Calculated properties

band alignment in G0W0 (on r2SCAN's bands) predicts that Ti6WO15(001) in P21/m has a G0W0 ionization potential of 9.84 eV and a depth of the G0W0 quasiparticle conduction band edge below the vacuum level of 6.99 eV. band alignment in G0W0 (on r2SCAN's bands) gives Cs3AsSe3(100) in P213 a G0W0 ionization potential of 5.01 eV and a G0W0 electron affinity of the most stable surface of 1.16 eV.